{"formula": "Cu2 Gd2 La1 O10 Sm1 Ti1", "sg": "P21", "xc": "r2SCAN+U", "bulk modulus [GPa]": 141}
{"formula": "CaSi2Se2", "sg": "P-3m1", "case": "(10-11) surface", "xc": "r2SCAN+rVV10", "surface energy [J/m²]": 0.81}
{"formula": "Cd1 Cu1 Rb4 Sb1 Sn1", "sg": "Pmma", "case": "temperature: 300", "xc": "Boltzmann equation in the hybrid HSE06", "mean width of the phonons, as a share of their frequency, at 300 K by the Boltzmann equation in HSE06 [%]": 5.43}
{"formula": "intermetallic ScMgPdIn", "sg": "F-43m", "xc": "r²SCAN", "bulk modulus [GPa]": 92}
{"formula": "Si2Te3 (silicon telluride)", "sg": "C2", "case": "temperature: 600, bands: hse06, carriers: electrons, doping: 19", "xc": "strained cells' stresses (r2SCAN)", "longitudinal modulus, as AMSET was given it [GPa]": 23}
{"formula": "Ca2RhVO6", "sg": "P21/c", "xc": "r2SCANh", "volume [Å³ per atom]": 10.8}
{"formula": "strontium lead telluride Sr3PbTe4", "sg": "R-3m", "case": "temperature: 600, bands: hse06, doping: 21", "xc": "Boltzmann transport at a constant relaxation time (r2SCAN's bands fitted to HSE06's, with spin-orbit coupling)", "peak power factor with electrons at 600 K for 10 fs [μW/(cm K²)]": 6.2, "peak power factor with electrons at 600 K for 10 fs along the best axis [μW/(cm K²)]": 9.2, "ratio of the best axis's peak power factor with electrons at 600 K to the worst axis's at that doping": 303.6, "Seebeck coefficient with 10²¹ holes per cm³ at 600 K from the bands alone [μV/K]": 58, "conductivity mass with 10²¹ holes per cm³ at 600 K [mₑ]": 1.84, "complexity factor with 10²¹ holes per cm³ at 600 K": 0.4}
{"formula": "W3MoSe8", "sg": "P-6m2", "xc": "r2SCAN+rVV10", "static dielectric constant": 12.2}
{"formula": "Al2 As4 Be1 Si1(110)", "sg": "I-42m", "xc": "r²SCAN", "surface energy [J/m²]": 0.90}
{"formula": "ZnGa2GeP4", "sg": "I-4", "case": "temperature: 300", "xc": "Boltzmann equation in r2SCAN", "mean lattice thermal conductivity in r2SCAN at 300 K [W/(m K)]": 60.1, "lattice thermal conductivity in its worst direction at 300 K by the Boltzmann equation in r2SCAN [W/(m K)]": 56.18, "ratio of the best direction's lattice thermal conductivity to the worst's at 300 K by the Boltzmann equation in r2SCAN": 1.11, "mean width of the phonons, as a share of their frequency, at 300 K by the Boltzmann equation in r2SCAN [%]": 0.59, "share of the lattice thermal conductivity that is tunnelling between modes at 300 K by the Boltzmann equation in r2SCAN [%]": 0.25}
{"formula": "Ge1 Sb1 Sc1 Te4", "sg": "Pnma", "case": "temperature: 300", "xc": "r²SCAN", "lattice thermal conductivity in its best direction at 300 K by the Boltzmann equation in r2SCAN [W/(m K)]": 1.96, "mean lattice thermal conductivity with one isotope of each element at 300 K by the Boltzmann equation in r2SCAN [W/(m K)]": 1.21, "share of the heat-carrying phonons' scattering that is by four-phonon collisions at 300 K by the Boltzmann equation in r2SCAN [%]": 11.3, "free path beyond which half of the heat is carried at 300 K by the Boltzmann equation in r2SCAN [nm]": 12.9, "lattice thermal conductivity along a at 300 K by the Boltzmann equation in r2SCAN [W/(m K)]": 0.80, "lattice thermal conductivity along b at 300 K by the Boltzmann equation in r2SCAN [W/(m K)]": 1.96}
{"formula": "cesium lead silicide Cs2PbSi", "sg": "P-42c", "xc": "HSE", "magnetic moment [μB per atom]": 0.00}
{"formula": "yttrium palladium oxide YPd3O4", "sg": "Pm-3n", "case": "(110) face", "xc": "GGA-PBEsol", "work function [eV]": 4.20}
{"formula": "BaNb2O6 (barium metaniobate)", "sg": "Cm", "xc": "r²SCAN", "shear modulus [GPa]": 49, "Young's modulus [GPa]": 130}
{"formula": "lithium titanium nitride LiTi3N4", "sg": "Cmmm", "xc": "r²SCAN", "shear modulus [GPa]": 192, "Young's modulus [GPa]": 457}
{"formula": "AgBi2InS5", "sg": "C2/m", "xc": "r²SCAN", "static dielectric constant": 42.6}